Calculated properties

ordered In$_{0.5}$Al$_{0.5}$Sb in R3m, (0001) in-plane biaxial strain of +2%
functional: rev-vdW-DF2
remark: without LO-TO splitting
maximum zone-center phonon frequency (no LO-TO splitting): 292 cm^-1

Cd$_4$HgZnTe$_6$ in P3m1
functional: GGA-PBEsol
bulk modulus B$_0$: 43 GPa

C22H12S4 in P-1, at 2 GPa
functional: rVV10
remark: doubtful: the cell isn't fully relaxed
hole effective mass m$_h$* harmonically averaged over directions: 3.529 m₀

ZrO$_2$ in Pbcn
functional: DD-RSH-CAM
computed band-gap energy: 7.0 eV
experiment: ZrO2 (phase not stated): band gap = 5.68 eV

Ba2Zr2N5 in P4/mmm
functional: SevenNet-0 (machine-learned potential)
C$_{44}$: 41.19 GPa
Hill-averaged Poisson ratio: 0.368
v$_L$ (polycrystal): 5.011 km/s
shear sound speed (polycrystalline): 2.291 km/s
Debye temperature Θ$_D$ from the average sound velocity: 292.1 K

MgHfTiO$_5$ in Cmc2$_1$, (001) in-plane biaxial strain of +1.6%
functional: MACE-MPA-0 (machine-learned potential)
total energy per atom referenced to zero strain: 6.176 meV/atom
direction-averaged in-plane stress σ$_{ip}$ (positive for tension): 4.775 GPa

Ta$_5$CoSi$_2$ in P$\bar{4}$m2, at the lattice parameters of V$_5$CoSi$_2$
functional: MS0
mean density of states in a window of roughly ±0.2 eV centred on E$_F$: 0.445 states/eV per atom

ScSbSe$_3$, two-dimensional structure, ε$_{biax}$ = -0.8% in plane
functional: LAK
remark: doubtful
electron affinity: 5.1 eV